Computed values

Measurements on unstrained HfC (Fm-3m) find a bulk modulus of 241 GPa (298 K). We ran PBE on hafnium monocarbide (HfC) (#225) (on the lattice of TaC) and found that its bulk modulus is 366 GPa.
When a sheet of Mg2H2O3 (+3% biaxial strain in its plane) is calculated with PBEsol, the electron affinity is 1.07 eV.